Calculated properties

## Pd_4 cluster on monolayer WSe2, lowest-energy structure found, unreacted with the surface
HSE06+D3(BJ)//r2SCAN+rVV10 results
remark: the same calculation in r2SCAN+rVV10 missed its lab check
cluster binding energy per atom vs. separated adatoms on the surface (positive = bound): 0.17 eV
binding energy per atom relative to free atoms (positive = bound): 2.21 eV
fragmentation energy, N → 2 + 2 atoms, both fragments adsorbed: 0.53 eV

## solid Ru(C6H8)(C6H6) (C6H8 has SMILES C1=CCCC=C1), crystal of discrete molecules, P212121, 4 f.u. per primitive cell
rev-vdW-DF2 results
remark: this method missed its lab check on differences between like compounds
zero-point energy difference (gas − solid): -3.6 kJ mol⁻¹

## Al substituting for Si at the coincidence interface of B20 CoSi(001) with Ti-terminated TiN(111), one solute atom per 1.15 nm², matched at 6:15 surface cells, rotated by 0°, TiN strained by 1.5% and -2.4%
PBEsol results
remark: not checked against measurements; an idealized interface, with no sites tried inside the TiN; the interface was relaxed in a higher electronic state
solute binding energy at the most stable site relative to a substitutional site in bulk CoSi, negative if bound: -0.17 eV

## amorphous InGaZnO4 (cooled at 3 K/ps), Zn atom (bonded to 4 O; 2.19 Å from the defect) at interstitial H (charge -1; as a hydroxyl; nearest metals Zn at 2.2 Å, In at 2.6 Å, Ga at 2.6 Å, In at 2.7 Å and In at 2.8 Å)
HSE06 on r2SCAN geometries results
remark: such values missed their lab check; a learned potential made the glass; metals trap two of the electrons, and in HSE06 such forms are almost never as stable as charge +1; includes a lasting rearrangement of the glass
C_Q (e²qQ/h) of ⁶⁷Zn: 20.2 MHz

## pristine (100) facet of Cu, ordered monolayer of the thiol C11H24S (R-SH → RS* + ½ H2, R = undecyl)
rev-vdW-DF2 results
remark: this kind of calculation missed its lab check; without the metal adatoms that real thiolates bind
surface coverage that minimizes the energy per molecule (out of 3.94, 4.51 and 5.26): 3.94 molecules/nm²

## the gas-phase dissociative electron attachment e⁻ + Sb(OH)3 → Sb(OH)2 + OH⁻
CCSD(T)//ωB97X-D3(BJ) results
remark: not checked against measurements
thermochemical threshold E_th(0 K): 2.14 eV

## β-Si3N4(0001) with 6.0 NH2 and 6.0 NH per nm², band of the antisymmetric deformation of CH3 bonded to O (mixed with the antisymmetric deformation of CH3 bonded to C; 2 modes per cell) at the reacting site after the step N-H* + Hf(MeCp)2Me(OMe) → N-Hf(MeCp)2(OMe)* + CH4, 1.5 nm² cell
PBEsol results
remark: such values missed their lab check in r2SCAN+rVV10; the product may have lower forms
intensity-weighted harmonic frequency ΣI_iω_i/ΣI_i: 1412 cm⁻¹

## HF-induced Ge-Ge bond breaking in GeH(GeH3)2-GeH3 (a germanium cluster model) in water, 3 additional explicit water molecules, 1 M etchant, direct pathway without adduct formation
r2SCAN-D4/SMD//B3LYP-D4 results
remark: this method missed its lab check; ωB97M-V's barriers for Ge and SiGe are far above those from measured etch rates
effective activation Gibbs energy at 25 °C (maximum rise above the lowest preceding minimum, reactants included): 161.4 kJ mol⁻¹
lg(k/s⁻¹) per bond from Eyring theory at 25 °C and c(etchant) = 1 mol/L: -15.5